Computed values

Task: estimate the DFT-r2SCAN result for Ru2HfGa (space group No. 123).
Answer: reflectance (450 nm) 48 %, reflectance (550 nm) 49 %, reflectance (633 nm) 46 % and reflectance (650 nm) 45 %